Calculated properties

We ran PBEsol on In1 Ni2 Sn2 [P3m1] and found that its formation energy is -0.2 eV per atom.

When Ag2 Cu2 Eu1 Ge4 Na1 [C222] is calculated with PBEsol (remark: doubtful), the spin polarization around the Fermi energy is 43.64 %.

We ran HSE06 on Nb1 Ni1 Pt2 [I4/mmm] (remark: without LO-TO splitting) and found that its highest phonon wavenumber at q = 0 (without LO–TO splitting) is 207 cm⁻¹.

When Ga2 Mg1 Rh2 Y1 [P3̄m1] is calculated with r²SCAN, the electronic density of states near the Fermi level (within about 0.2 eV) is 0.311 states/eV per atom, the isotropic shear modulus μ (Hill approximation) is 55.52 GPa, the Hill-averaged Young's modulus is 142.3 GPa, the elastic constant C11 is 220.9 GPa, the elastic constant C12 is 87.66 GPa and the elastic constant C13 is 63.21 GPa.

We ran r²SCAN on Nb2Ir3Co3 [P-6m2] and found that its electronic density of states near the Fermi level (within about 0.2 eV) is 0.773 states/eV per atom, its spin polarization around the Fermi energy is -48.21 % and its largest atomic spin magnetic moment is 1.396 μ_B.

When Cu2 Ge1 S1 Te3 Zn1 [Aem2] is calculated with r²SCAN, the ρ_calc is 5.657 g cm⁻³, the avg. NN distance rNN is 2.405 Å, the unit-cell parameter a is 8.252 Å, the lattice constant b is 8.363 Å and the unit cell dimension c is 11.57 Å.

We ran PBEsol on Sr2Pb2SiGe [Imma] and found that its formation energy is -0.2 eV per atom.

When Hg1 Pd7 [Fm3̄m] is calculated with PBEsol+DMFT, the highest long-lived on-site d-electron moment in the paramagnetic (PM) phase is 0.100 μ_B, the maximum instantaneous local moment of a d shell is 0.694 μ_B and the quasiparticle mass enhancement factor m*/mb is 1.203.

When C2 Se1 Ti1 Zr4 [P6̄m2] is calculated with HSE06, the electronic density of states near the Fermi level (within about 0.2 eV) is 0.371 states/eV per atom.

We ran PBEsol on N2 Nb1 Y1 [P3m1] (P3m1 configuration, 25% heteroatomic pairs) and found that its electronic density of states near the Fermi level (within about 0.4 eV) is 0.209 states/eV per atom and its energy relative to the P63/mmc ordering is 148.9 meV/atom.

We ran PET-MAD-S 1.6 (machine-learned potential) on Ag2 Cu4 In3 Pd1 Sn2 [Pm] (+1% uniaxial deformation along [001]) and found that its volume per atom is 19 Å^3/atom.

We ran r²SCAN on Ni2In-type MnFeGe [P63/mmc] and found that its unit-cell parameter a is 4.186 Å, its unit cell dimension c is 5.275 Å, its ρ_calc is 7.609 g cm⁻³, its avg. NN distance rNN is 2.490 Å and its longest center-to-vertex distance in the Mn coordination polyhedron is 2.753 Å. Experiment gives it a = 4.104, c = 5.223 Å (MnGeNi type, hexagonal).

We ran vdW-DF2 on Ge1 Sn1 [C2/m] ((001) plane strained biaxially by -0.8%) and found that its electronic density of states near the Fermi level (within about 0.2 eV) is 0.036 states/eV per atom.

When Bi2Si3O9 [P63/m] (at 8 GPa) is calculated with DD-RSH-CAM, the calculated band gap is 6.3 eV.

When Fe1 Nb1 O6 Sr2 [C2/m] is calculated with r2SCAN+rVV10 (remark: not the ground state), the largest atomic spin magnetic moment is 4.063 μ_B.

We ran vdW-DF2 on Sb4 Ta3 [I4/mmm] (fixed Zr₃Sb₄ cell) and found that its electronic density of states near the Fermi level (within about 0.2 eV) is 0.639 states/eV per atom.